{"compound": "monoclinic NaO₂Cl", "space_group": "C2/c", "system": "+1% [001] uniaxial strain, lateral dimensions fixed", "method": "PBEsol", "remark": "without LO-TO splitting", "highest zone-center phonon [cm⁻¹]": 834}